Simulation summary

CdSbS₂Br in C2/m by r2SCAN → εs 34.6
Ba₄Mg₂Sb₃As in Cm by PBEsol (remark: doubtful) → εs 17.2
KLuO2 in P63/mmc, on the lattice of KYO2 by r2SCAN → εs 15.5
SnPbSi₂O₈ in P2/m by PBEsol (remark: doubtful) → εs 15.7
BaSeI in Immm by PBEsol → εs 7.5
CsK₃H₄ in I4/mmm, pressurized to 3 GPa by PBEsol → εs 9.6
In₂Al₂P₃As in P3m1 by r2SCAN → εs 11.1
SrSiF6 in R-3, on the lattice of CaSiF6 by r2SCAN+D3(BJ)-ATM → εs 5.7
Al₅PAsSb₃ in Imm2 by r2SCAN (remark: doubtful) → εs 11.2
brookite (titania), -1.6% [001] uniaxial strain by r2SCAN+D3(BJ)-ATM → εs 57.9 [expt.: unstrained TiO2 (brookite, Pbca): static permittivity 78 (mean over directions)]
MgCd₄SSe₄ in Imm2 by r2SCAN → εs 9.1
CsRbP₂F₈ in C2 by PBEsol → εs 6.8
Ca3SnF2 in Cmcm, +1.6% biaxial strain in the (001) plane by r2SCAN+D3(BJ) → εs 21.5
B3 beryllium telluride by PBEsol → εs 8.6
RbNa₂SbSeS₃ in Cm by r2SCAN → εs 7.6
pyrochlore lutetium digermanate in Fd-3m by PBEsol → εs 19.3
Ra4Sr2Se5S in C2/m by r2SCAN → εs 14.9
Ca₂ZnSSe₂ in Cmc2₁ by r2SCAN → εs 8.7
Zn₄SSe₃ in P3m1, (0001) in-plane biaxial strain of -0.5% by r2SCAN → εs 9.0
bismuth oxysulphide in Pnnm, pressurized to 16 GPa by r2SCAN → εs 58.6
ScSbF₆ in C2/m, keeping the InSbF₆ lattice by PBEsol → εs 15.4
Mg₂CdC₃N₆ in C2/m by PBEsol → εs 9.7
rubidium magnesium trichloride in Pm-3m, (110) in-plane biaxial strain of +1% by PBEsol → εs 10.0
AlSiP in Cm by r2SCAN+D3(BJ) → εs 10.5
magnesium methanide in Fm-3m, (001) in-plane biaxial strain of +1.5% by r2SCAN → εs 16.2
CZSiS in Pc, +1% [100] uniaxial strain by r2SCAN → εs 8.8
PbBe₃TeSSe₂ in Cm by PBEsol → εs 13.8
Cs2TiI2Br4 in I4/mmm by r2SCAN+D3(BJ)-ATM → εs 7.7
LuSeF in P4/nmm by r2SCAN → εs 17.8
Na₂MoO₂Se₂ in C2/c by PBEsol → εs 9.8
K₄CaSnSe₂Te₂ in Pm by r2SCAN → εs 9.9
LiCuSc₂S₄ in I-42m by PBEsol → εs 9.5